* Zn₂Pt₂Ba (I4/mmm, #139): DFT (r2SCAN) volume 21 Å³/atom